| Crystal | Space group | System | Theory | Remark | Result |
|---|---|---|---|---|---|
| bare (10-10) face of AlN | - | surface Al atom (bonded to 3 N, and to Cl of the adsorbate; level with the adsorbate-free surface's top heavy atom; Al-N 1.78 to 1.90 Å, Al-adsorbate Cl 2.29 Å; one of 2 alike) beside intact adsorbed TaCl5, θ = 1.08 nm⁻² | r2SCAN ΔSCF on r2SCAN+rVV10 geometries | its lab check passed, but had no case like this; partly dissociated, with a bond stretched by over 18%; at best metastable, as a reacted form is lower | ΔBE(Al 2p3/2) vs. the substrate peak 0.36 eV; initial-state contribution to the Al 2p3/2 core-level shift relative to the substrate peak 0.28 eV; final-state component of the Al 2p3/2 CLS (referenced to the substrate line) 0.08 eV |
| the reaction H2O* → OH* + H* on Ru(0001) precovered with 1.3 cod per nm² | - | 1.59 nm² cell, cod: 1,5-cyclooctadiene | RPBE//rev-vdW-DF2 | not checked against measurements | ΔE_r (each adsorbed species calculated separately) -0.28 eV |
| diamond cubic Si | Fd-3m | Sn on Si's site next to interstitial Cr, charge +1, spin 5/2, about C2v symmetry, nucleus: Cr with 9 Si at 2.48 to 2.78 Å and 1 Sn at 2.84 Å, part of the defect and with the most spin | DD-PBE0 on HSE06 geometries | transition-metal guests' couplings missed their lab check; the orbital term is left out, and may be large | isotropic component of the chromium-53 hyperfine tensor 14.8 MHz; anisotropic hyperfine constant b of ⁵³Cr (A∥ = a + 2b) 0.03 MHz |
| O vacancy with added NH near the interface of amorphous HfO2 on amorphous SiO2 | - | a-HfO2 side of interface 1, d = 0.3 Å | DFT-HSE06 | one site in one model; the glass itself may hold the carrier; includes a wider rearrangement of the stack; this method missed its lab check | ε(0/-2) − E_VBM, a-HfO2 4.63 eV |
| zinc blende SiGe | - | Ni-for-Si substitution, an ordered alloy, charge +1, spin 1/2, about C3v symmetry, nucleus: Si with 4 Ge at 2.40 Å, 7.84 Å from the atom with the most spin, mean of 3 alike | r2SCAN on HSE06 geometries | sensitive to the k-mesh | Voronoi spin population of the atom 0.010 electrons |
| gaseous PtMe3(NH2) | - | name: amidotrimethylplatinum | PBE0-D3(BJ)//ωB97X-D3(BJ) | not checked against measurements; lacks the spin-orbit correction | anion vertical electron detachment energy (VEDE) 3.09 eV |
| amorphous In-Zn oxide (In:Zn = 1:3) | - | O atom (bonded to 2 In and 2 Zn; 2.61 Å from the defect) at an O vacancy holding one H (charge -1; as H on metal; the missing O was bonded to 2 In and 1 Zn; nearest metals Zn at 1.9 Å, In at 2.1 Å, In at 2.2 Å, Zn at 2.6 Å and Zn at 2.9 Å) | DFT-r2SCAN | such values missed their lab check; a learned potential made the glass; it may ionize in a larger cell; metals trap two of the electrons, and in HSE06 such forms are almost never as stable as charge +1 | ¹⁷O quadrupolar coupling constant C_Q -1.77 MHz; electric-field-gradient (EFG) asymmetry η 0.85 |
| α-cristobalite SiO2(101) with 4.9 single silanols per nm² | - | band of the bend of OH bonded to Si (mixed with the Si-O stretch of OH bonded to Si; the higher in wavenumber of 2 such; one mode per cell) at the reacting site before the step O-HfCl3* + tBuOH → O-HfCl2(OtBu)* + HCl (earlier: HfCl4 binds at O-H and loses Cl as HCl), 1.6 nm² cell | r2SCAN+rVV10 | not checked against measurements | integrated IR absorption intensity per cell, polarised along the surface normal 59 km/mol |